r2SCAN-D4//ωB97X-D3(BJ) run on the gas-phase dissociative ionization e⁻ + SbCl3(NHMe2) → SbCl2(NHMe2)⁺ + Cl + 2 e⁻ (remark: not checked against measurements) finished: thermochemical threshold energy at 0 K = 9.64 eV
B2GP-PLYP-D3(BJ)//ωB97X-D3(BJ) run on the gas-phase dissociative electron attachment e⁻ + Co(CF3)(CO)4 → Co(CF3)(CO)3⁻ + CO (remark: not checked against measurements; the double hybrid and the other functionals disagree; spin-contaminated) finished: thermochemical threshold energy at 0 K = 0.42 eV
ωB97M-V//ωB97X-D3(BJ) run on gas-phase dissociative electron attachment e⁻ + YCl2(NHtBu) → YCl2 + NHtBu⁻ (remark: not checked against measurements) finished: thermochemical threshold energy at 0 K = 3.41 eV
ωB97M-V//ωB97X-D3(BJ) run on the gas-phase dissociative ionization e⁻ + Cr(CO)4(NH3) → Cr(CO)3(NH3)⁺ + CO + 2 e⁻ (remark: not checked against measurements; far from the other functionals; a ground state's spin is unsure) finished: thermochemical threshold energy at 0 K = 6.90 eV
CCSD(T)//ωB97X-D3(BJ) run on gas-phase dissociative electron attachment e⁻ + SnH2(NMe2)2 → SnH2(NMe2)⁻ + NMe2 (remark: not checked against measurements) finished: thermochemical threshold energy at 0 K = 0.67 eV
r2SCAN-D4//ωB97X-D3(BJ) run on the gas-phase ion-pair formation e⁻ + MgCp(tBu) → Mg(tBu)⁺ + Cp⁻ + e⁻ (remark: not checked against measurements) finished: thermochemical threshold energy at 0 K = 8.00 eV
r2SCAN-D4//ωB97X-D3(BJ) run on the gas-phase dissociative electron attachment e⁻ + MnCp(CO)(CNMe) → MnCp(CO)⁻ + CNMe, CNMe: methyl isocyanide (remark: not checked against measurements; a ground state's spin is unsure) finished: thermochemical threshold energy at 0 K = 0.80 eV
r2SCAN-D4//ωB97X-D3(BJ) run on gas-phase ion-pair formation e⁻ + LaCl2(OSiMe3) → LaCl2⁺ + OSiMe3⁻ + e⁻ (remark: not checked against measurements) finished: thermochemical threshold energy at 0 K = 8.67 eV
PBE0-D3(BJ)//ωB97X-D3(BJ) run on gas-phase ion-pair formation e⁻ + NbF4(OtBu) → NbF3(OtBu)⁺ + F⁻ + e⁻ (remark: not checked against measurements) finished: thermochemical threshold energy at 0 K = 8.77 eV
B2GP-PLYP-D3(BJ)//ωB97X-D3(BJ) run on the gas-phase dissociative ionization e⁻ + GaMe3(py) → GaMe2(py)⁺ + CH3 + 2 e⁻, py: pyridine (remark: not checked against measurements) finished: thermochemical threshold energy at 0 K = 7.73 eV
CCSD(T)//ωB97X-D3(BJ) run on the gas-phase dissociative ionization e⁻ + WF5(NH2) → WF5 + NH2⁺ + 2 e⁻ (remark: not checked against measurements) finished: thermochemical threshold energy at 0 K = 14.50 eV
ωB97M-V//ωB97X-D3(BJ) run on gas-phase ion-pair formation e⁻ + CoCp(C2Me2)(CO) → CoCp(C2Me2)⁻ + CO⁺ + e⁻, C2Me2: 2-butyne (remark: not checked against measurements; the double hybrid and the other functionals disagree) finished: thermochemical threshold energy at 0 K = 14.15 eV
B2GP-PLYP-D3(BJ)//ωB97X-D3(BJ) run on gas-phase dissociative ionization e⁻ + AsMe2(tBu) → AsMe(tBu) + CH3⁺ + 2 e⁻ (remark: not checked against measurements) finished: thermochemical threshold energy at 0 K = 12.46 eV
CCSD(T)//ωB97X-D3(BJ) run on gas-phase dissociative ionization e⁻ + SiMe3(CF3) → SiMe2(CF3)⁺ + CH3 + 2 e⁻ (remark: not checked against measurements) finished: thermochemical threshold energy at 0 K = 11.33 eV
CCSD(T)//ωB97X-D3(BJ) run on gas-phase dissociative ionization e⁻ + SnMe3(OMe) → SnMe3⁺ + OCH3 + 2 e⁻ (remark: not checked against measurements) finished: thermochemical threshold energy at 0 K = 9.99 eV
CCSD(T)//ωB97X-D3(BJ) run on gas-phase dissociative electron attachment e⁻ + S(NHMe)(NEtMe) → S(NEtMe)⁻ + NHMe (remark: not checked against measurements) finished: thermochemical threshold energy at 0 K = 0.98 eV
PBE0-D3(BJ)//ωB97X-D3(BJ) run on gas-phase ion-pair formation e⁻ + Ti(OMe)4(AsH3) → Ti(OMe)3(AsH3)⁺ + OCH3⁻ + e⁻ (remark: not checked against measurements) finished: thermochemical threshold energy at 0 K = 7.72 eV
ωB97M-V//ωB97X-D3(BJ) run on gas-phase dissociative ionization e⁻ + Mg(EtCp)F → Mg(EtCp) + F⁺ + 2 e⁻ (remark: not checked against measurements) finished: thermochemical threshold energy at 0 K = 23.58 eV
CCSD(T)//ωB97X-D3(BJ) run on gas-phase dissociative electron attachment e⁻ + SnCl3(NHMe) → SnCl2(NHMe)⁻ + Cl (remark: not checked against measurements) finished: thermochemical threshold energy at 0 K = 0.19 eV
PBE0-D3(BJ)//ωB97X-D3(BJ) run on EI fragmentation Mn(CF3)(CO)5 + e⁻ → [CO]⁺ + Mn(CF3)(CO)4 + 2e⁻ (gas phase) (remark: not checked against measurements) finished: thermochemical threshold energy at 0 K = 15.55 eV
r2SCAN-D4//ωB97X-D3(BJ) run on gas-phase dissociative ionization e⁻ + ScPhCl2 → ScCl2 + Ph⁺ + 2 e⁻ (remark: not checked against measurements) finished: thermochemical threshold energy at 0 K = 11.62 eV
CCSD(T)//ωB97X-D3(BJ) run on reaction AlH2(NiPr2)(g) + e⁻ → AlH(NiPr2)⁻(g) + H(g) (remark: not checked against measurements) finished: thermochemical threshold energy at 0 K = 2.46 eV
r2SCAN-D4//ωB97X-D3(BJ) run on the gas-phase dissociative ionization e⁻ + Co(vtms)(CO)(NO) → Co(vtms)(NO)⁺ + CO + 2 e⁻, vtms: vinyltrimethylsilane (remark: not checked against measurements; a ground state's spin is unsure) finished: thermochemical threshold energy at 0 K = 8.46 eV
CCSD(T)//ωB97X-D3(BJ) run on gas-phase dissociative electron attachment e⁻ + AlMe2(NC4H8) → AlMe(NC4H8) + CH3⁻, ligand: pyrrolidino (remark: not checked against measurements) finished: thermochemical threshold energy at 0 K = 3.52 eV
CCSD(T)//ωB97X-D3(BJ) run on gas-phase dissociative ionization e⁻ + Si(nPr)(OMe)3 → Si(nPr)(OMe)2⁺ + OCH3 + 2 e⁻ (remark: not checked against measurements) finished: thermochemical threshold energy at 0 K = 11.09 eV
r2SCAN-D4//ωB97X-D3(BJ) run on the gas-phase dissociative electron attachment e⁻ + Mg(EtCp)(OH) → Mg(OH) + EtCp⁻ (remark: not checked against measurements) finished: thermochemical threshold energy at 0 K = 1.68 eV
B2GP-PLYP-D3(BJ)//ωB97X-D3(BJ) run on gas-phase dissociative ionization e⁻ + TiCl2(NMe2) → TiCl2 + NMe2⁺ (rearranged) + 2 e⁻ (remark: not checked against measurements) finished: thermochemical threshold energy at 0 K = 9.27 eV
PBE0-D3(BJ)//ωB97X-D3(BJ) run on gas-phase dissociative ionization e⁻ + NbF4(OtBu) → NbF3(OtBu)⁺ + F + 2 e⁻ (remark: not checked against measurements) finished: thermochemical threshold energy at 0 K = 11.99 eV
CCSD(T)//ωB97X-D3(BJ) run on gas-phase ion-pair formation e⁻ + AlMe2(NC4H8) → AlMe2⁻ + NC4H8⁺ (rearranged) + e⁻, ligand: pyrrolidino (remark: not checked against measurements) finished: thermochemical threshold energy at 0 K = 8.36 eV
CCSD(T)//ωB97X-D3(BJ) run on the gas-phase dissociative electron attachment e⁻ + BMe2(SiMe3) → BMe(SiMe3) + CH3⁻ (remark: not checked against measurements) finished: thermochemical threshold energy at 0 K = 4.16 eV
B2GP-PLYP-D3(BJ)//ωB97X-D3(BJ) run on gas-phase ion-pair formation e⁻ + MnCp(CO)(PF3) → MnCp(PF3)⁻ + CO⁺ + e⁻ (remark: not checked against measurements; a ground state's spin is unsure; spin-contaminated) finished: thermochemical threshold energy at 0 K = 14.99 eV
r2SCAN-D4//ωB97X-D3(BJ) run on gas-phase dissociative ionization e⁻ + Mo(acac)3 → Mo(acac)2⁺ + acac + 2 e⁻, acac: acetylacetonato (remark: not checked against measurements) finished: thermochemical threshold energy at 0 K = 9.91 eV